Calculated properties

When one Ne atom in amorphous SiO2 of ordinary density, built by bond switching (at one cell's bottleneck, in a ring of 7 Si and 7 O atoms, centred 2.41 Å from the nearest atom of the undisturbed glass, closest contact Ne to O 2.49 Å) is calculated with r2SCAN+rVV10 (remark: this method missed its lab check on average over such films; the glass is a bond-switching model), the ETS − E_gas for permeation (TS: highest point of the easiest path through the glass, gas: free-gas reference state) is 0.10 eV, the diffusion activation energy ED (maximum along the most favourable pathway through the glass, measured from the most stable site) is 0.27 eV and the zero-point energy correction to the permeation barrier is 0.02 eV. We ran rev-vdW-DF2 on r2SCAN+rVV10 geometries on one HF molecule in amorphous silicon oxycarbide with 9% C and no H (modelled as Si42C10O64) (at one cell's bottleneck, in a ring of 7 Si and 7 O atoms, centred 2.3 Å from the nearest atom of the undisturbed glass, closest contact H to O 1.57 Å) (remark: not checked against measurements; the glass is a bond-switching model; for the intact gas, which may also react with the glass) and found that its ETS − E_gas for permeation (TS: highest point of the easiest path through the glass, gas: free-gas reference state) is 0.07 eV and its diffusion activation energy ED (maximum along the most favourable pathway through the glass, measured from the most stable site) is 0.51 eV. We ran r2SCAN+rVV10 on one Ne atom in porous OSG (SiCOH) with CH3/Si = 2/3 (Si27C18O45H54 cell) (remark: not checked against measurements; the glass is a bond-switching model; in some cells what the saddle joins is unconfirmed, or a lower path may be missing, or the top is approximate, as no saddle converged) and found that its activation energy for permeation, from the gas phase to the top of the easiest path through the glass (median of 5 cells) is -0.05 eV, its activation energy for permeation with ZPE correction (peak of the most favourable route through the glass, measured from the free gas, median across 5 cells) is -0.04 eV, its activation energy for diffusion, from the most stable site to the top of the easiest path through the glass (median of 5 cells) is 0.07 eV and its E_diff incl. ZPE (top of easiest path through the glass vs. lowest site, median of 5 cells) is 0.06 eV.